[DFT (PBEsol)] trigonal Y₄Cu₃AgSe₈ (yttrium copper silver selenide) (space group P3m1): directionally averaged hole effective mass (harmonic mean) = 0.314 m0, mixing energy relative to YCuSe₂ and YAgSe₂ in the P3m1 structure = 4.881 meV atom⁻¹
[mBEEF] Ba3La2Y2O9 (space group R3): directionally averaged hole effective mass (harmonic mean) = 1.428 m0
[DFT-LDA] monoclinic ordered MoSe₀.₅Te₁.₅ (space group Cm): directionally averaged hole effective mass (harmonic mean) = 1.439 m0
[hybrid DFT (HSE06)] monoclinic Pb₂TeO₅ (space group C2/m): directionally averaged hole effective mass (harmonic mean) = 1.340 m0
[r2SCAN+D4] In3Ga3P2As4 (space group Pm): directionally averaged hole effective mass (harmonic mean) = 0.114 m0, mixing energy relative to In₃PAs₂ and Ga₃PAs₂ in the Pm structure = 26.94 meV atom⁻¹
[rev-vdW-DF2+U+SOC] monoclinic Ta₂VO₆ (tantalum vanadium oxide) (space group C2/m) (remark: doubtful): directionally averaged hole effective mass (harmonic mean) = 4.814 m0
[rVV10] monoclinic PbGe₂Br₆ (space group C2/m) (remark: doubtful): directionally averaged hole effective mass (harmonic mean) = 1.169 m0
[rev-vdW-DF2] monoclinic ZrTeSe₄ (space group P2/m) (remark: doubtful): directionally averaged hole effective mass (harmonic mean) = 0.247 m0
[r2SCAN+D3(BJ)] β-RbSiH₃: directionally averaged hole effective mass (harmonic mean) = 1.119 m0
[mBJ] Ca6Si2SO (space group C2/m): directionally averaged hole effective mass (harmonic mean) = 0.342 m0
[DFT (PBEsol)] tetragonal Rb₅AuO₂Te (space group P4/mmm) (remark: doubtful): directionally averaged hole effective mass (harmonic mean) = 1.971 m0
[LDA+U] VMoF6 (space group R-3) (remark: doubtful): directionally averaged hole effective mass (harmonic mean) = 7.045 m0